Computed values

We ran transition-state theory on r2SCAN+rVV10 on the reaction Si-Si + HF → Si-F + H-Si of one molecule with one Si-Si bond in amorphous SiOₓ with x = 1.5 (modelled as Si44O66) (at one 2.34 Å bond picked as typical, with the attacked Si bonded to 2 O and 2 Si, and the leaving Si to 4 Si at angles of 96°, 97° and 104° to the bond) (remark: not checked against measurements; the glass is a bond-switching model; other bonds change too; no tunnelling or back reaction) and found that its pre-exponential factor including the ZPE term at 900 °C (log10 of the value in s⁻¹) is 14.1.
We ran transition-state theory on r2SCAN+rVV10 on the reaction Si-O + HCl → Si-Cl + H-O of one molecule with one Si-O bond in porous carbon-doped oxide (SiCOH) with a methyl-to-silicon ratio of 2:3 (Si₂₇C₁₈O₄₅H₅₄ supercell) (a single typical 1.62 Å bond between the attacked Si (bound to 3 O, 1 C) and the leaving O (bound to 2 Si, bond angle 141°)) (remark: not checked against measurements; the glass is a bond-switching model; rough, as the saddle's unstable mode wasn't resolved; no tunnelling or back reaction) and found that its pre-exponential factor including the ZPE term at 900 °C (log10 of the value in s⁻¹) is 11.1.
We ran transition-state theory on r2SCAN+rVV10 on the reaction Si-O + H2O → Si-OH + H-O of one molecule with one Si-O bond in organosilicate glass (SiCOH) with 25% of its bridges as Si-CH₂-Si (Si₃₂C₁₆O₄₈H₃₂ model) (attack on Si bonded to 3 O and 1 C, cleaving one 1.63 Å bond to O that bridges 2 Si at 138°, site chosen for low TS energy) (remark: not checked against measurements; the glass is a bond-switching model; the highest of 2 saddles; rough, as the saddle's unstable mode wasn't resolved; no tunnelling or back reaction) and found that its pre-exponential factor including the ZPE term at 900 °C (log10 of the value in s⁻¹) is 11.0.
When the reaction Si-H + H2S → Si-SH + H2 of one molecule with one Si-H bond in hydrogenated amorphous SiCN with 39 atomic percent hydrogen (simulated as Si₃₆N₂₂C₂₈H₅₄) (one typical bond, r(Si–H) = 1.5 Å, CN(attacked Si) = 1 H + 1 N + 2 C, CN(leaving H) = 1 Si) is calculated with transition-state theory on r2SCAN+rVV10 (remark: not checked against measurements; the glass is a bond-switching model; no tunnelling or back reaction), the pre-exponential factor including the ZPE term at 900 °C (log10 of the value in s⁻¹) is 11.9.
We ran transition-state theory on r2SCAN+rVV10 on the reaction Si-O + HF → Si-F + H-O of one molecule with one Si-O bond in organosilicate glass (SiCOH) with CH3/Si = 1/3 (Si₃₀C₁₀O₅₅H₃₀ model) (attack on Si bonded to 3 O and 1 C, cleaving one 1.64 Å bond to O that bridges 2 Si at 124°, site chosen for low TS energy) (remark: not checked against measurements; the glass is a bond-switching model; no tunnelling or back reaction) and found that its pre-exponential factor including the ZPE term at 900 °C (log10 of the value in s⁻¹) is 12.2.
We ran transition-state theory on r2SCAN+rVV10 on the reaction Si-H + H2 → Si-H + H2 of one molecule with one Si-H bond in hydrogenated a-SiC containing 42 atom % H (Si₄₀C₄₄H₆₀ supercell) (single site chosen for low product energy, bond length: 1.5 Å, attacked Si coordination: 1 H + 3 C, leaving H coordination: 1 Si) (remark: not checked against measurements; the glass is a bond-switching model; other bonds change too; no tunnelling or back reaction) and found that its pre-exponential factor including the ZPE term at 25 °C (log10 of the value in s⁻¹) is 11.1, its decadic logarithm of the rate coefficient in s⁻¹ for a molecule in the site neighbouring the bond at 400 °C is -9.6, its log10 of the rate in s⁻¹, normalized per bond, at the equilibrium gas loading for 1 bar and 400 °C is -13.3, its pre-exponential factor including the ZPE term at 400 °C (log10 of the value in s⁻¹) is 10.8, its decadic logarithm of the rate coefficient in s⁻¹ for a molecule in the site neighbouring the bond at 900 °C is -1.1 and its log10 of the rate in s⁻¹, normalized per bond, at the equilibrium gas loading for 1 bar and 900 °C is -4.7.
We ran transition-state theory on r2SCAN+rVV10 on the reaction Si-N + NH3 → Si-NH2 + H-N of one molecule with one Si-N bond in glassy Si₄O₅N₂ (for one typical Si–N bond of length 1.71 Å, Si bound to 1 O and 3 N, departing N bound to 3 Si, Si–N–Si angles of 113° and 119° to this bond) (remark: not checked against measurements; a learned potential made the glass; other bonds change too; includes the molecule's move from another atom, where it may react more easily; the attacked bond doesn't fully break; no tunnelling or back reaction) and found that its pre-exponential factor including the ZPE term at 25 °C (log10 of the value in s⁻¹) is 15.2, its decadic logarithm of the rate coefficient in s⁻¹ for a molecule in the site neighbouring the bond at 400 °C is -5.2, its pre-exponential factor including the ZPE term at 400 °C (log10 of the value in s⁻¹) is 13.9, its decadic logarithm of the rate coefficient in s⁻¹ for a molecule in the site neighbouring the bond at 900 °C is 2.6 and its pre-exponential factor including the ZPE term at 900 °C (log10 of the value in s⁻¹) is 13.6.
We ran transition-state theory on r2SCAN+rVV10 on the reaction B-O + HF → B-F + H-O of one molecule with one B-O bond in BPSG (Si₂₈B₆P₄O₇₅ model, Si:B:P = 14:3:2) (for cleavage of one typical 1.36 Å bond between the B under attack (bound to 3 O) and the departing O (bound to 1 B and 1 Si, bond angle 127°)) (remark: not checked against measurements; the glass is a bond-switching model; the attacked bond doesn't fully break; no tunnelling or back reaction) and found that its pre-exponential factor including the ZPE term at 900 °C (log10 of the value in s⁻¹) is 12.5.
We ran transition-state theory on r2SCAN+rVV10 on the reaction Si-C + H2 → Si-H + H-C of one molecule with one Si-C bond in amorphous SiOCN containing 11 atomic percent hydrogen (modeled as Si₄₀O₄₀N₁₈C₁₀H₁₄) (at one 1.99 Å bond picked for a low transition state, with the attacked Si bonded to 2 O, 1 N and 1 C, and the leaving C to 4 Si at angles of 101°, 109° and 119° to the bond) (remark: not checked against measurements; the glass is a bond-switching model; other bonds change too; no tunnelling or back reaction) and found that its pre-exponential factor including the ZPE term at 900 °C (log10 of the value in s⁻¹) is 9.3.
We ran transition-state theory on r2SCAN+rVV10 on the reaction Si-O + HF → Si-F + H-O of one molecule with one Si-O bond in a-SiO₂ with OH:Si = 1:6 (Si₃₆O₇₅H₆ cell) (single reaction site picked for a low TS: breaking bond 1.61 Å, first shell of attacked Si 4 O, first shell of leaving O 2 Si, angle at leaving atom 130°) (remark: not checked against measurements; the glass is a bond-switching model; the attacked bond doesn't fully break; no tunnelling or back reaction) and found that its pre-exponential factor including the ZPE term at 900 °C (log10 of the value in s⁻¹) is 12.1.
When the reaction Si-O + H2S → Si-SH + H-O of one molecule with one Si-O bond in glassy SiO₂ (at a typical Si–O–Si linkage of 128°, breaking bond 1.62 Å, target Si bonded to 4 O, leaving O to 2 Si) is calculated with transition-state theory on r2SCAN+rVV10 (remark: not checked against measurements; a learned potential made the glass; no tunnelling or back reaction), the pre-exponential factor including the ZPE term at 25 °C (log10 of the value in s⁻¹) is 14.1, the decadic logarithm of the rate coefficient in s⁻¹ for a molecule in the site neighbouring the bond at 400 °C is 2.4, the log10 of the rate in s⁻¹, normalized per bond, at the equilibrium gas loading for 1 bar and 400 °C is -9.8, the pre-exponential factor including the ZPE term at 400 °C (log10 of the value in s⁻¹) is 13.3, the decadic logarithm of the rate coefficient in s⁻¹ for a molecule in the site neighbouring the bond at 900 °C is 6.8 and the log10 of the rate in s⁻¹, normalized per bond, at the equilibrium gas loading for 1 bar and 900 °C is -3.4.
When the reaction Si-C + H2 → Si-H + H-C of one molecule with one Si-C bond in amorphous silicon oxycarbide with 9% C and no H (modelled as Si42C10O64) (at one 2.05 Å bond picked for a low transition state, with the attacked Si bonded to 2 O and 2 C, and the leaving C to 4 Si at angles of 100°, 101° and 113° to the bond) is calculated with transition-state theory on r2SCAN+rVV10 (remark: not checked against measurements; the glass is a bond-switching model; other bonds change too; no tunnelling or back reaction), the pre-exponential factor including the ZPE term at 900 °C (log10 of the value in s⁻¹) is 7.9.
We ran transition-state theory on r2SCAN+rVV10 on the reaction B-O + HF → B-F + H-O of one molecule with one B-O bond in boron-doped amorphous silica (4 B per 15 Si, Si₃₀B₈O₇₂ supercell) (for one 1.38 Å B–O bond selected for low product energy, attacked B coordinated by 3 O, leaving O by 2 B, B–O–B angle 130°) (remark: not checked against measurements; the glass is a bond-switching model; no tunnelling or back reaction) and found that its pre-exponential factor including the ZPE term at 25 °C (log10 of the value in s⁻¹) is 13.9, its decadic logarithm of the rate coefficient in s⁻¹ for a molecule in the site neighbouring the bond at 400 °C is 6.8, its log10 of the rate in s⁻¹, normalized per bond, at the equilibrium gas loading for 1 bar and 400 °C is 2.9, its pre-exponential factor including the ZPE term at 400 °C (log10 of the value in s⁻¹) is 13.0, its decadic logarithm of the rate coefficient in s⁻¹ for a molecule in the site neighbouring the bond at 900 °C is 9.1 and its log10 of the rate in s⁻¹, normalized per bond, at the equilibrium gas loading for 1 bar and 900 °C is 4.1.
We ran transition-state theory on r2SCAN+rVV10 on the reaction Hf-O + H2 → Hf-H + H-O of one molecule with one Hf-O bond in amorphous HfSiO4 (at one 1.94 Å bond picked for a low transition state and for a low product, with the attacked Hf bonded to 7 O, and the leaving O to 2 Hf at an angle of 122° to the bond) (remark: not checked against measurements; a learned potential made the glass; other bonds change too; the attacked bond doesn't fully break; no tunnelling or back reaction) and found that its pre-exponential factor including the ZPE term at 25 °C (log10 of the value in s⁻¹) is 13.3, its pre-exponential factor including the ZPE term at 400 °C (log10 of the value in s⁻¹) is 12.8 and its pre-exponential factor including the ZPE term at 900 °C (log10 of the value in s⁻¹) is 12.6.
When the reaction Sc-O + H2O → Sc-OH + H-O of one molecule with one Sc-O bond in glassy Sc₂O₃ (one typical site: 2.31 Å bond, attacked Sc with 7 O neighbors, leaving O with 4 Sc neighbors, angles to the bond 90°, 100° and 132°) is calculated with transition-state theory on r2SCAN+rVV10 (remark: not checked against measurements; a learned potential made the glass; other bonds change too; includes the molecule's move from another atom, where it may react more easily; rough, as the saddle's unstable mode wasn't resolved; a higher saddle may lie on the way; no tunnelling or back reaction), the pre-exponential factor including the ZPE term at 25 °C (log10 of the value in s⁻¹) is 12.1, the pre-exponential factor including the ZPE term at 400 °C (log10 of the value in s⁻¹) is 12.5 and the pre-exponential factor including the ZPE term at 900 °C (log10 of the value in s⁻¹) is 12.6.
We ran transition-state theory on r2SCAN+rVV10 on the reaction Al-O + H2O → Al-OH + H-O of one molecule with one Al-O bond in glassy Al₂O₃ (representative scissile bond of 1.95 Å, attacked Al center 5-fold coordinated by O, departing O 3-fold by Al, angled 98° and 121° from that bond) (remark: not checked against measurements; a learned potential made the glass; other bonds change too; includes the molecule's move from another atom, where it may react more easily; rough, as the saddle's unstable mode wasn't resolved; no tunnelling or back reaction) and found that its pre-exponential factor including the ZPE term at 25 °C (log10 of the value in s⁻¹) is 13.5, its pre-exponential factor including the ZPE term at 400 °C (log10 of the value in s⁻¹) is 13.0 and its pre-exponential factor including the ZPE term at 900 °C (log10 of the value in s⁻¹) is 12.8.
When the reaction As-As + H2O → As-OH + H-As of one molecule with one As-As bond in glassy As₂Se₃ (at one 2.55 Å bond picked as typical, with the attacked As bonded to 2 Se and 1 As, and the leaving As to 2 Se and 1 As at angles of 101° and 103° to the bond) is calculated with transition-state theory on r2SCAN+rVV10 (remark: not checked against measurements; a learned potential made the glass; the attacked bond doesn't fully break; no tunnelling or back reaction), the pre-exponential factor including the ZPE term at 25 °C (log10 of the value in s⁻¹) is 14.1, the decadic logarithm of the rate coefficient in s⁻¹ for a molecule in the site neighbouring the bond at 400 °C is -6.1, the log10 of the rate in s⁻¹, normalized per bond, at the equilibrium gas loading for 1 bar and 400 °C is -8.2, the pre-exponential factor including the ZPE term at 400 °C (log10 of the value in s⁻¹) is 12.8, the decadic logarithm of the rate coefficient in s⁻¹ for a molecule in the site neighbouring the bond at 900 °C is 1.5 and the log10 of the rate in s⁻¹, normalized per bond, at the equilibrium gas loading for 1 bar and 900 °C is -2.2.
We ran transition-state theory on r2SCAN+rVV10 on the reaction Si-N + H2O → Si-OH + H-N of one molecule with one Si-N bond in silicon-rich hydrogenated amorphous silicon nitride (SiN:H) with 13% H (modelled as Si52N56H16) (at one 1.75 Å bond picked as typical, with the attacked Si bonded to 1 H and 3 N, and the leaving N to 3 Si at angles of 108° and 125° to the bond) (remark: not checked against measurements; the glass is a bond-switching model; other bonds change too; the attacked bond doesn't fully break; no tunnelling or back reaction) and found that its pre-exponential factor including the ZPE term at 900 °C (log10 of the value in s⁻¹) is 13.4.
We ran transition-state theory on r2SCAN+rVV10 on the reaction Ge-O + H2 → Ge-H + H-O of one molecule with one Ge-O bond in glassy GeO₂ (at a typical Ge–O–Ge linkage of 132°, breaking bond 1.75 Å, target Ge bonded to 4 O, leaving O to 2 Ge) (remark: not checked against measurements; a learned potential made the glass; reducing the cations instead may be far more favourable; no tunnelling or back reaction) and found that its pre-exponential factor including the ZPE term at 900 °C (log10 of the value in s⁻¹) is 9.7.
When the reaction Si-O + HBr → Si-Br + H-O of one molecule with one Si-O bond in organosilicate glass (SiCOH) with one methyl group to each Si (modelled as Si22C22O33H66) (at one 1.63 Å bond picked as typical, with the attacked Si bonded to 3 O and 1 C, and the leaving O to 2 Si at an angle of 148° to the bond) is calculated with transition-state theory on r2SCAN+rVV10 (remark: not checked against measurements; the glass is a bond-switching model; rough, as the saddle's unstable mode wasn't resolved; no tunnelling or back reaction), the pre-exponential factor including the ZPE term at 900 °C (log10 of the value in s⁻¹) is 11.8.
We ran transition-state theory on r2SCAN+rVV10 on the reaction Si-O + H2O → Si-OH + H-O of one molecule with one Si-O bond in glassy Y₂Si₂O₇ (at one 1.57 Å bond of the attacked SiO4 unit, selected for low transition-state energy, the leaving O bridging 1 Si and 1 Y at an angle of 139°) (remark: not checked against measurements; a learned potential made the glass; other bonds change too; the highest of 2 saddles; includes the molecule's move from another atom, where it may react more easily; rough, as the saddle's unstable mode wasn't resolved; the attacked bond doesn't fully break; a higher saddle may lie on the way; no tunnelling or back reaction) and found that its pre-exponential factor including the ZPE term at 25 °C (log10 of the value in s⁻¹) is 12.8, its pre-exponential factor including the ZPE term at 400 °C (log10 of the value in s⁻¹) is 12.8 and its pre-exponential factor including the ZPE term at 900 °C (log10 of the value in s⁻¹) is 12.8.
We ran transition-state theory on r2SCAN+rVV10 on the reaction Se-Se + HF → Se-F + H-Se of one molecule with one Se-Se bond in amorphous GeSe2 (at one 2.41 Å bond picked for a low transition state and for a low product, with the attacked Se bonded to 1 Ge and 1 Se, and the leaving Se to 1 Ge and 1 Se at an angle of 86° to the bond) (remark: not checked against measurements; a learned potential made the glass; no tunnelling or back reaction) and found that its pre-exponential factor including the ZPE term at 900 °C (log10 of the value in s⁻¹) is 11.4.
When the reaction Ge-S + HF → Ge-F + H-S of one molecule with one Ge-S bond in glassy GeS₂ (at a typical Ge–S–Ge linkage of 82°, breaking bond 2.26 Å, target Ge bonded to 4 S, leaving S to 2 Ge) is calculated with transition-state theory on r2SCAN+rVV10 (remark: not checked against measurements; a learned potential made the glass; no tunnelling or back reaction), the pre-exponential factor including the ZPE term at 900 °C (log10 of the value in s⁻¹) is 13.0.
When the reaction Si-O + H2O → Si-OH + H-O of one molecule with one Si-O bond in glassy Na₂Si₂O₅ (breaking one 1.67 Å bond picked to give a low-energy product, where the target Si has 4 bonds to O and the outgoing O has 2 to Si and 1 to Na, the breaking one meeting the others at 92° and 150°) is calculated with transition-state theory on r2SCAN+rVV10 (remark: not checked against measurements; a learned potential made the glass; other bonds change too; includes the molecule's move from another atom, where it may react more easily; rough, as the saddle's unstable mode wasn't resolved; no tunnelling or back reaction), the pre-exponential factor including the ZPE term at 25 °C (log10 of the value in s⁻¹) is 14.2, the pre-exponential factor including the ZPE term at 400 °C (log10 of the value in s⁻¹) is 13.2 and the pre-exponential factor including the ZPE term at 900 °C (log10 of the value in s⁻¹) is 12.9.